Calculated properties

| compound | symmetry | case | method | result |
|---|---|---|---|---|
| Mn$_{2}$GeS$_{4}$ | Pnma, #62 | (100) slab, Mn-terminated, with 2 S beneath | r2SCAN | site-projected magnetic moment of the outermost Mn atoms 4.00 μB |
| GdNiAl$_{2}$ | Cmcm, #63 | (100) slab, GdNiAl$_{2}$-terminated, with GdNiAl$_{2}$ beneath | r2SCAN | site-projected magnetic moment of the outermost Gd atoms 7.18 μB |
| ScCo$_{2}$ | Fd-3m, #227 | (100) slab, terminated by a half-occupied layer of Sc, with 2 Co beneath | r2SCAN | site-projected magnetic moment of the outermost Sc atoms 0.44 μB; site-projected magnetic moment of the outermost Co atoms 1.67 μB |
| Mn3NiIr4 | Pmmm | (112) surface, ending in Mn3NiIr4 over Mn3NiIr4 | r2SCAN | site-projected magnetic moment of the outermost Mn atoms 3.84 μB; site-projected magnetic moment of the outermost Ni atoms 0.63 μB |
| Ti$_{6}$In$_{2}$O | C2/m, #12 | (110) slab, TiIn-terminated, with 2 Ti beneath | r2SCAN | site-projected magnetic moment of the outermost Ti atoms 0.47 μB |
| TiAu$_{2}$ | I4/mmm, #139 | (110) slab, TiAu$_{2}$-terminated, with TiAu$_{2}$ beneath | r2SCAN | site-projected magnetic moment of the outermost Ti atoms 0.94 μB |
| K$_{2}$AgF$_{4}$ (potassium tetrafluoroargentate(II)) | P2$_{1}$/c, #14 | (11-1) slab, KF-terminated, with F, F, KF and 2 Ag beneath | r2SCAN | site-projected magnetic moment of the outermost Ag atoms 0.55 μB |
| K$_{2}$MnF$_{6}$ (potassium hexafluoromanganate) | Fm-3m, #225 | (110) slab, terminated by 2 F, with K$_{2}$MnF$_{2}$ beneath | r2SCAN+U | site-projected magnetic moment of the outermost Mn atoms 2.48 μB |
| SrCaNi(PO$_{4}$)$_{2}$ | P-1, #2 | (001) slab, Ni-terminated, with O beneath | r2SCAN+U | site-projected magnetic moment of the outermost Ni atoms 1.66 μB |
| Ti2VC2 | C2/m | (001) surface, ending in V over TiC | r2SCAN | site-projected magnetic moment of the outermost V atoms 0.99 μB |
| D019 Co$_{3}$Pt | P6$_{3}$/mmc, #194 | (10-11) slab, terminated by 2 Co, with CoPt beneath | r2SCAN | site-projected magnetic moment of the outermost Co atoms 2.09 μB; site-projected magnetic moment of the outermost Pt atoms 0.38 μB |
| La2NiO3F2 | Cccm | (110) surface, ending in half a plane of Ni over F | r2SCAN+U | site-projected magnetic moment of the outermost Ni atoms 1.49 μB |
| SrV$_{3}$O$_{7}$ | Pnma, #62 | (100) slab, terminated by 2 O, with O beneath | r2SCAN+U | site-projected magnetic moment of the outermost V atoms 0.69 μB |
| LaFe$_{2}$P$_{2}$ | I4/mmm, #139 | (001) slab, terminated by a half-occupied layer of La, with P beneath | r2SCAN | site-projected magnetic moment of the outermost Fe atoms 2.35 μB |
| WFeB | Pnma, #62 | (001) slab, Fe-terminated, with B beneath | r2SCAN | site-projected magnetic moment of the outermost Fe atoms 2.89 μB |
| MnNb$_{3}$S$_{6}$ | P6$_{3}$22, #182 | (10-10) slab, terminated by a half-occupied layer of Nb$_{2}$S$_{4}$, with MnNb$_{2}$S$_{4}$ beneath | r2SCAN | site-projected magnetic moment of the outermost Mn atoms 4.00 μB |